Simulation summary

We ran r2SCAN meta-GGA on a (11-20)-oriented surface of Ag3CoCu2 (P3m1) (5.4 Å thick layer) and found that its average nearest-neighbor distance ⟨d_NN⟩ is 2.508 Å, its slab thickness between the outermost nuclei is 4.324 Å and its separation of the closest pair of atoms is 2.240 Å.

We ran DFT (PBEsol) on a (100)-oriented surface of IrNbSr (P4/nmm) (6.8 Å thick layer) and found that its WF is 3.35 eV.

When AgCd2Ge2Li3Se6Te2 (P1) is calculated with r2SCAN meta-GGA, the E_f is -0.69 eV atom⁻¹.

When Ca substituting for Sn in 2H-SnS2 (P-3m1) (1 in 9) is calculated with HSE06+D3(BJ) (remark: doubtful: the cells may be in different spin or electronic states, so their differences needn't come from the stated change), the calculated max. energy gap near E_F is 1.676 eV. In experiments on SnS2 (P-3m1), the band gap is 2.1 eV (n-type).

When GaSbSe2Te (P3m1) is calculated with DFT-LDA, the density of states within about 0.4 eV of the Fermi energy is 0.185 states/eV per atom.

We ran DFT (PBEsol) on Lu2ScCuO6 (P-1) and found that its E_f is -2.82 eV atom⁻¹.

When a (100)-oriented surface of F8MgSrZn2 (Cmmm) (10.1 Å thick layer) is calculated with rVV10, the electron affinity χ is 4.95 eV.

When a (101)-oriented surface of Al5Ni4Ru (P4/m) (10.7 Å thick layer) is calculated with DFT-LDA, the WF is 4.73 eV.

We ran r2SCAN meta-GGA on In3Na4RhSe8 (R-3m) and found that its ΔE_mix vs. R-3m NaRhSe2 and R-3m NaInSe2 is 12.48 meV atom⁻¹.

When I_Te (next to 3 Mo) in ordered W0.5Mo0.5Te2 (P-6m2) (1 out of 16) is calculated with DFT-LDA (remark: doubtful: it includes the strain energy of another functional's geometry), the substitution energy is 0.56 eV.

We ran r2SCAN meta-GGA on Ge2Te3 (R-3m) and found that its density of states within about 0.2 eV of the Fermi energy is 0.532 states/eV per atom.

We ran DFT (PBEsol) on neutral V_O (site 1 of 3) in Al3B4DyO12 (R32) (40 atoms/cell) and found that its calculated max. energy gap near E_F is 1.783 eV and its calculated HOMO-LUMO gap is 0.097 eV.